First-principles data

| compound | space group | system | functional | remark | result |
|---|---|---|---|---|---|
| cyclo[C(CH₂CH₃)CH(O)CHCHCHCH]* → cyclo[C(CH₂CH₂)CH(O)CHCHCHCH]* + H* on Ru(10-11) | - | - | RPBE//rev-vdW-DF2 | not checked against measurements | reaction energy with each species adsorbed separately 0.04 eV |
| amorphous InGaZnO4 (cooled at 270 K/ps) | - | Ga atom (bonded to 4 O at 1.84 to 1.85 Å) (the higher in coupling of 2 such), defect-free, quenched sample 6 | r2SCAN with semicore states | such values missed their lab check; a learned potential made the glass | NQCC C_Q for Ga-71 20.8 MHz |
| eta2-CuAl | - | orientation-averaged, single crystal, diffuse surface scattering (p = 0) | RPBE + a Boltzmann size-effect model | not checked against measurements; its bulk resistivity comes from a calculation that missed its lab check | electrical resistivity as a 5 nm thin film at 295 K 17.0 μΩ·cm; electrical resistivity as a 10 nm thin film at 295 K 11.6 μΩ·cm; electrical resistivity as a 20 nm thin film at 295 K 8.67 μΩ·cm; electrical resistivity as a 50 nm thin film at 295 K 6.74 μΩ·cm |
| S substituting for one Mo atom at a depth of 4.4 Å in Mo(110) | - | - | RPBE on rescaled rev-vdW-DF2 geometries | the same calculation in rev-vdW-DF2 missed its lab check on pure metals | formation energy of substitutional S on the Mo site relative to H₂S(g) − H₂(g) and Mo(s) 1.65 eV |
| Mo₃Al | Pm-3n, #223 | (110) face, outer planes as cut: Mo2/Mo2/Al2/Mo2 at depths of 0.0/0.9/1.8/2.6 Å | optB88-vdW//rev-vdW-DF2 | not checked against measurements | specific surface energy (at mid-range chemical potentials) 3.5 J/m2 |
| HZO | Pc, #7 | zirconium–oxygen divacancy (Va(Zr)–Va(O)), polar orthorhombic phase, Hf and Zr in alternate (001) planes, charge -1, spin 1/2, on the O site with 1 Hf and 2 Zr at a mean 2.11 Å, about C1 symmetry, nucleus: O with 2 Hf at 2.09 Å, 1 O at 2.21 Å and 1 Zr at 2.73 Å, with the most spin | r2SCAN on HSE06 geometries | this charge is never the stable one; in a test radical the isotropic part was over 25% off the all-electron value | isotropic hyperfine parameter a for ¹⁷O -82.6 MHz; anisotropic ¹⁷O hyperfine coupling constant b (A∥ = a + 2b) -103 MHz |
| first intermediate in the aqueous cleavage of the Si-Ge bond of Si(GeH3)2F-GeH3 (a cluster model of SiGe) by water | - | 3 further explicit waters, in pure water, associative path; at this point: adduct | B3LYP-D4/C-PCM | - | Si–Ge_LG distance (LG: leaving group) 2.400 Å; new-bond length d(Si–O) 1.892 Å; ∠(new bond, bond to LG) 90 degrees |
| gas-phase ion-pair formation e⁻ + HfCpBr2 → HfBr2⁺ + Cp⁻ + e⁻ | - | - | PBE0-D3(BJ)//ωB97X-D3(BJ) | not checked against measurements | minimum energy thermochemically required for the reaction at 0 K 10.29 eV |
| zinc-blende GaAs | F-43m | vacancy of Ga next to interstitial H, charge 0, spin 1, about Cs symmetry, nucleus: As with 4 Ga at 2.45 to 2.47 Å, 4.06 Å from the atom with the most spin, mean of 2 alike | PBEsol on HSE06 geometries | the ground state is unsure; not a gapped ground state in this method | arsenic-75 quadrupolar coupling constant CQ 8.29 MHz; atomic spin population (Voronoi partitioning) 0.046 electrons |
| C-doped antipolar orthorhombic Pbca Hf₀.₅Zr₀.₅O₂ with 3.12% of the cation sites occupied by C | - | zero external stress, random alloy modelled by one Zr₁₆Hf₁₅CO₆₄ SQS | r2SCAN+rVV10 | - | V/N_cation 33.34 Å³ |
| single gas-phase pair of neutral In and Bi atoms | - | for the lowest state found, signed by the polarity of the bismuth end | scalar-relativistic r2SCAN | - | μ at 2.6 Å separation -1.47 D |
| clean (111) surface of aluminum | - | etch step HBr(g) → Br (on 1 Al) + H (on 3 Al) (HBr breaking its H-Br bond), surface area of 1.10 nm² per cell | RPBE//r2SCAN+rVV10 | not checked against measurements | activation energy Ea, referenced to the adsorbed state 0.23 eV; ETS relative to the separated reactants 0.22 eV; reverse activation barrier, Ea,rev 0.97 eV |